Simulation summary

## SrCuO in P4/nmm
DFT-r2SCAN results
formation energy: -1.8 eV per atom

## Ir3Pt2P2 in Cmcm
r2SCAN+rVV10 results
formation energy: -0.3 eV per atom

## Sr3RuSb3 in C2/m
DFT-r2SCAN results
formation energy: -0.8 eV per atom

## GeN in Cmc2₁, orthorhombic
DFT-r2SCAN results
formation energy: 0.0 eV per atom

## PbSeSr₄Te₄ in R3m, rhombohedral
HSE06+D3 results
formation energy: -1.8 eV per atom

## monoclinic TiO in C2/m
r2SCAN+U results
formation energy: -2.6 eV per atom
lab value: formation enthalpy -542.7 kJ/mol (monoclinic, 298 K)

## Cu₃O₁₄P₄Pd in P1̄, triclinic
r2SCAN+rVV10 results
formation energy: -1.8 eV per atom

## majindeite (Mg₂Mo₃O₈)
r2SCANh results
formation energy: -2.4 eV per atom